First-principles data

When an isolated sheet of monoclinic MgCdCl4 (C2/m, monoclinic) (2 monolayers) is calculated with PET-OMAD-S+D3(BJ) (machine-learned potential), the cleavage energy Ecl is 0.3 J m⁻².